Calculated properties

At the scalar-relativistic Hartree-Fock level, a pair of neutral N and Ne atoms in vacuum (lowest electronic state found, relative to the separated-atom limit) (remark: not checked against measurements) shows an energy relative to the separated atoms at R = 1.3 Å of 7.501 eV, an energy relative to the separated atoms at R = 1.4 Å of 6.319 eV, an energy relative to the separated atoms at R = 1.5 Å of 4.633 eV, an energy relative to the separated atoms at R = 1.6 Å of 3.226 eV, an energy relative to the separated atoms at R = 1.8 Å of 1.542 eV and an energy relative to the separated atoms at R = 2 Å of 0.726 eV.

According to PBEsol, the band of the Ge-Si stretch of SiH3 bonded to Ge (mixed with the motion of the slab's own bonds; one mode per cell) at the reacting site after the step Si2H6(g) → SiH3* + SiH3* (at neighbouring atoms of two dimers in one row (bare Si and bare Ge)) on Si(001)-(2×1) surface terminated with hydrogen except at the reaction site (2.4 nm² supercell) (remark: the product may have lower forms; less sure, as it couples to atoms that were held) has a vibrational frequency in the harmonic approximation of 341 cm⁻¹.

At the r2SCAN-D4/SMD//B3LYP-D4 level, the etch reaction of SiH(SiH₃)₂-SiH₃ with NH₄⁺/F⁻ (silicon cluster model, Si-Si bond breaking, aqueous) (microsolvated by 3 additional H2O, c(preassociated etchant) = 1 mol/L, competing associative path, not the lowest path found) (remark: this method missed its lab check; rough, as a constrained structure stands in for a saddle) shows a Δ‡G at 25 °C (greatest increase from the reactants or any preceding local minimum) of 130.4 kJ mol⁻¹.

At the RPBE//rev-vdW-DF2 level, Al(CH₃)* → Al* + CH₃* on the Al/Sc-terminated Al₃Sc(111) surface (remark: this method puts whole depositions too far uphill) shows a surface reaction energy ΔE, each adsorbate in its own cell of 0.53 eV.

At the r2SCAN level, lead on the hafnium site in monoclinic hafnium dioxide (No. 14) (defect charge of -2) (remark: such values missed their lab check, which had only other elements; the frozen core may make Hf's shifts 10 to 20% too large) shows an initial-state chemical shift of the hafnium 4f binding energy for one atom 3.3 Å from the centre of the defect, referenced to the perfect lattice of -0.54 eV, an initial-state chemical shift of the hafnium 4f binding energy with respect to the defect-free host, averaged over 2 atoms 3.5 Å from the defect centre (3rd of 3 environments at that distance in descending order of value) of -0.51 eV, an initial-state Hf 4f core-level binding-energy shift relative to the perfect crystal, averaged over 2 atoms 3.5 Å from the defect center (2nd highest value among 3 site types at that distance) of -0.42 eV, an initial-state ΔEB(Hf 4f), defective minus perfect crystal, for a single atom 3.5 Å from the defect centre (highest signed value of 3 site types there) of -0.36 eV, an initial-state chemical shift of the hafnium 4f binding energy for one atom 3.6 Å from the centre of the defect, referenced to the perfect lattice of -0.41 eV and an initial-state chemical shift of the hafnium 4f binding energy for one atom 4.0 Å from the centre of the defect, referenced to the perfect lattice of -0.55 eV.

At the RPBE//rev-vdW-DF2 level, the elementary step AlH(CH₃)* → AlH* + CH₃* on θ-CuAl₂(001) with Al termination (remark: this method puts whole depositions too far uphill) shows a surface reaction energy ΔE, each adsorbate in its own cell of 0.24 eV.

According to rev-vdW-DF2, a cluster of 5 Rh atoms on a single layer of 1T-PtSe₂ (before reaction with the surface) (remark: the same calculation in r2SCAN+rVV10 missed its lab check; rests on an intact structure that is metastable against reacting with the surface; the flat form isn't level) has an energy of the heaped or upright form less the flat-lying form of -0.56 eV.

According to non-spin-polarized r2SCAN+rVV10//rev-vdW-DF2 in VASP, the elementary step Co(CH₂CHCH₂)* → Co(CH₂CHCH)* + H* on the CoSi₂(111) surface (remark: the same calculation in rev-vdW-DF2 missed its lab check; these minima needn't be the lowest) has a ΔE‡_fwd relative to the local minimum adjoining the TS on the reactant side of 1.168 eV and a reverse reaction barrier, Eb,rev, from the minimum reached by downhill relaxation from the TS to the product side of 0.641 eV.

According to transition-state theory on ωB97M-V//r2SCAN+rVV10, the reaction N-H* + SiH3(NSi2H6) → N-SiH2(NSi2H6)* + H2 (first ligand exchange) on β-Si₃N₄(0001), surface coverage 6.0 NH₂ nm⁻² and 6.0 NH nm⁻² (surface cell area 1.50 nm²) (remark: r2SCAN+rVV10 missed its lab check on barriers) has a log10 of the reaction rate per free site in s⁻¹ from the gas at 1 Torr and 100 °C of -12.5, a log10 of the reaction rate per free site in s⁻¹ from the gas at 1 Torr and 200 °C of -10.1, a log10 of the reaction rate per free site in s⁻¹ from the gas at 1 Torr and 300 °C of -8.6, a log10 of the reaction rate per free site in s⁻¹ from the gas at 1 Torr and 400 °C of -7.4, a log₁₀ of the first-order rate constant for reaction from the adsorbed state, in s⁻¹, at 100 °C of -7.0 and a log₁₀ of the first-order rate constant for reaction from the adsorbed state, in s⁻¹, at 200 °C of -3.3.

At the rev-vdW-DF2 level, BF adsorbed on the Mo(321) surface shows a shortest B-Mo distance (adsorbate B, surface Mo) of 2.23 angstrom and a d(B–F) in the adsorbate of 1.36 angstrom.

At the optB88-vdW//rev-vdW-DF2 level, the reaction CHNH2* → CHNH* + H* on Si-terminated NbSi2(10-12) (remark: the same calculation in rev-vdW-DF2 missed its lab check; the surface itself rearranges) shows a forward barrier Ea,fwd, referenced to the adsorbed reactant of 1.00 eV.

According to PBE0-D3(BJ)//ωB97X-D3(BJ), the gas-phase dissociative ionization e⁻ + Cu(OH)2 → Cu(OH) + OH⁺ + 2 e⁻ (remark: not checked against measurements; the double hybrid and the other functionals disagree) has a reaction threshold energy from thermochemistry at 0 K of 16.02 eV.

At the HSE06-D3(BJ)//r2SCAN+rVV10 level, the reaction BCl3 → BCl2* + Cl* (opening one of the surface's Si-O bonds) on a-SiO₂ in the dried state (surface concentration of free OH: 1.4/nm²) with Si sites that are strained and exposed (1.45 nm² surface unit cell) (remark: r2SCAN+rVV10 missed its lab check on barriers; one patch of a glass that a learned potential made; the slab has a lower form) shows a reaction barrier from the adsorbed state of 0.34 eV and an ETS relative to the separated reactants of -0.32 eV.

At the RPBE level, Al at the (20-21)[1-210] symmetric tilt grain boundary in hcp Ru (one solute atom per 0.72 nm²) (remark: the same calculation in r2SCAN missed its lab check) shows a lowest segregation energy, referenced to a substitutional site in bulk Ru (negative values favour segregation) of -0.57 eV.

According to r2SCAN+rVV10, an unsupported w-AlN(112̄0) film (P6_3mc, 10 cation layers) (1 HF(ads) per side per cell, cell area 27 Å²) (remark: not checked against measurements) has a ⟨q_Bader⟩ of cations in cation layer 1 (surface layer = 1, average of both faces) of 2.40 e, a ⟨q_Bader⟩ of cations in cation layer 2 (surface layer = 1, average of both faces) of 2.42 e, a ⟨q_Bader⟩ of cations in cation layer 3 (surface layer = 1, average of both faces) of 2.41 e, a ⟨q_Bader⟩ of cations in cation layer 4 (surface layer = 1, average of both faces) of 2.42 e and a ⟨q_Bader⟩ of cations in cation layer 5 (surface layer = 1, average of both faces) of 2.42 e.

At the PBEsol + transition-state theory with r2SCAN vibrations level, ZrSi (Cmcm) (0.2 at.% excess Si) (remark: the same calculation in r2SCAN missed its lab check on diffusion in compounds; a lower path may exist) shows an activation energy for net-transport (not tracer) diffusion of Si along the a axis at 300 °C of 3.49 eV, a base-10 logarithm of the net-transport diffusion coefficient of silicon along [100], as distinct from its tracer value, in cm²/s at 100 °C of -53.2, a base-10 logarithm of the net-transport diffusion coefficient of silicon along [100], as distinct from its tracer value, in cm²/s at 300 °C of -36.8 and a base-10 logarithm of the net-transport diffusion coefficient of silicon along [100], as distinct from its tracer value, in cm²/s at 400 °C of -32.2.

At the CCSD(T)//ωB97X-D3(BJ) level, gaseous FeI (name: iron monoiodide) (remark: not checked against measurements; a ground state's spin is unsure; probably a little low, as the bonds to iodine come out too short) shows a vertical electron affinity EA_v of 1.71 eV.

At the r2SCAN level, an O atom (neighbours Ga at 1.82 Å (which has 3 O), Ga at 1.89 Å (4 O), Zn at 2.18 Å (4 O); 2.22 Å from the defect) at an O vacancy holding one H (charge 0; as H on metal; the missing O was bonded to 1 In, 1 Ga and 1 Zn; nearest metals Zn at 1.7 Å, In at 2.0 Å, Ga at 2.4 Å, Ga at 3.4 Å and Ga at 3.6 Å) in amorphous InGaZnO4 (cooled at 3 K/ps) (remark: a learned potential made the glass; this form is never the stable one in HSE06) shows an atomic s spin population ρs in the PAW sphere of 0.004 electrons and a np↑ − np↓ within the atomic PAW sphere of 0.078 electrons.

At the HSE06 level, aluminum on the molybdenum site in 2H-molybdenum(IV) selenide shows a nearest-neighbour Al–Se distance, charge state 0 of 2.52 angstrom, a Δr(Al) from the lattice site, q = 0 of 0.04 angstrom, a nearest-neighbour Al–Se distance, charge state -1 of 2.52 angstrom, a Δr(Al) from the lattice site, q = -1 of 0.04 angstrom, a nearest-neighbour Al–Se distance, charge state -2 of 2.49 angstrom and a Δr(Al) from the lattice site, q = -2 of 0.05 angstrom.

At the ωB97M-V//r2SCAN+rVV10 level, the etch step (*Si)GeF3 + HF(g) → *SiH + GeF4(g) (HF breaking the last Ge-Si back bond; once the site has reacted with 2 HF) on H-terminated Si₀.₅Ge₀.₅(100)-(2×1) surface with one H per dimer atom (Ge site, starting bonds (Å): F 1.72, F 1.74, F 1.74, Si 2.39, cell 1.22 nm²) (remark: r2SCAN+rVV10 missed its lab check on barriers; a lower path may exist; one random arrangement of the alloy) shows an energy barrier from the adsorbed state of 2.33 eV, a transition state energy with respect to the separated reactants of 1.94 eV and an activation energy of the reverse reaction, measured from the adsorbed products of 2.02 eV.

At the HSE06 level, an O vacancy with added H and F near the interface of amorphous Al2O3 on amorphous InGaZnO4 (0.4 Å into the amorphous Al2O3 from interface 2) (remark: one site in one model) shows a net spin magnetic moment in charge state +1 of 1 μB and a largest atomic Hirshfeld spin population, on In, charge state +1 of 0.33 μB.

At the LAK on r2SCAN geometries level, an In atom (neighbours O at 2.06, 2.10, 2.13 and 2.19 Å; nearest metal Ga at 2.78 Å; 1.98 Å from the defect) at an O vacancy (charge +1; the missing O was bonded to 1 In, 1 Ga and 2 Zn; nearest metals Ga at 1.8 Å, In at 2.0 Å, Zn at 2.6 Å, Zn at 2.8 Å and Zn at 2.9 Å) in amorphous In-Ga-Zn-O (In:Ga:Zn = 3:1:2) (remark: not checked against measurements; a learned potential made the glass; the structure isn't a minimum in HSE06; the isotropic part lacks core polarization; this form is never the stable one in HSE06) shows an a_iso(¹¹⁵In) of 789 MHz, an A_min(¹¹⁵In) (hyperfine principal value of smallest magnitude) of 719 MHz, a ¹¹⁵In A-tensor principal value (middle by absolute value) of 732 MHz and a largest-magnitude principal value of the ¹¹⁵In hyperfine tensor of 917 MHz.

According to CCSD(T)//ωB97X-D3(BJ), the gas-phase dissociative ionization e⁻ + BCl2(NHMe) → BCl2 + NHMe⁺ (rearranged) + 2 e⁻ (remark: not checked against measurements) has a reaction threshold energy from thermochemistry at 0 K of 11.57 eV.

At the r2SCAN with HSE06 band edges level, an interstitial chromium atom in InAl₇N₈ (No. 8) (alloy with an ordered atomic arrangement) (remark: a lower state may be missing; a further charge may be stable) shows a highest stable charge q of 3 e and a minimum stable charge q_min of 0.00 e.

At the ωB97X-D3(BJ) level, gaseous SnH2(vinyl) (name: dihydrido(vinyl)tin) shows a Sn–H distance (center to ligand) of 1.715 angstrom, a Sn–C distance (center to ligand) of 2.120 angstrom, a minimum C-Sn-H angle of 107 degrees, a largest ∠C–Sn–H of 111 degrees and a ∠H–Sn–H of 110 degrees.

At the ωB97M-V//ωB97X-D3(BJ) level, Rh(SiH₃)(CO)(g) dissociating to Rh(CO)(g) and SiH₃(g) (remark: not checked against measurements) shows a bond dissociation energy at 0 K of 2.70 eV.

According to r2SCAN+rVV10, the reaction [C4H10O3P]H* + Hf(NEtMe)4 → [C4H10O3P]Hf(NEtMe)3* + HNEtMe (Hf(NEtMe)4 = tetrakis(ethylmethylamido)hafnium) at a full inhibitor layer of butylphosphonic acid (bound by BuPO3H2 → PC4H10O3* + ½ H2; 5.4 per nm²), less one molecule per cell, on pristine W(110) (1.48 nm² surface unit cell) (remark: not checked against measurements; a higher saddle may lie on the way; an unconfirmed saddle; the reference layer relaxed to a lower form) has an ETS relative to the separated reactants of 0.41 eV and a reaction barrier from the adsorbed state of 1.12 eV.

According to ωB97X-D3(BJ), gaseous Re(OMe) (name: methoxorhenium) has a Re–O interatomic distance of 1.859 angstrom.

At the r2SCAN level, an O atom (bonded to 3 In and 1 Zn; 3.97 Å from the defect) at interstitial H (charge +1; as a hydroxyl; nearest metals Zn at 2.4 Å, Zn at 2.5 Å, In at 2.8 Å, Ga at 3.0 Å and In at 3.1 Å) in amorphous In-Ga-Zn-O (In:Ga:Zn = 2:1:2) (remark: not checked against measurements; a learned potential made the glass; without the cell's charged background, about 0.2 eV higher per unit of positive charge; with the core hole its sign may differ) shows an initial-state O 1s core-level binding energy shift relative to the O average in the defect-free film of 0.11 eV and an O 1s binding energy shift in the initial-state approximation, relative to the same atom without the defect of 0.08 eV.

At the PBEsol on r2SCAN geometries level, an excess K atom in a SiC:H dielectric with 42% H (charge q = +1, average of all cells) (remark: not checked against measurements; the glass is a bond-switching model) shows an overall barrier to travel 10 Å from the most stable position of 1.49 eV.

According to PBEsol at r2SCAN's lattice, nitrogen on the oxygen site next to a vacant oxygen site in cubic indium sesquioxide (charge +1, C1 symmetry, local vibrational mode: the only one) (remark: its lab check passed, but had no case like this) has a vibrational frequency in the harmonic approximation of 657 cm⁻¹.

At the TASK on r2SCAN+rVV10 geometries level, an MFM capacitor at V = 0 (film: Pca21 Hf₀.₅Zr₀.₅O₂ (001), both electrodes: W (110)) (8 cation planes thick, ordered alloy, bcc W strained to fit the film, abrupt single-domain model, polarization counted from cubic fluorite, with 1/2 O removed and 1/2 N added for each outermost cation at its top interface) (remark: not checked against measurements; such voltages were far off in lab checks, mostly with the wrong sign) shows a built-in bias from the top-minus-bottom electron barrier difference at zero electric displacement of -0.29 V.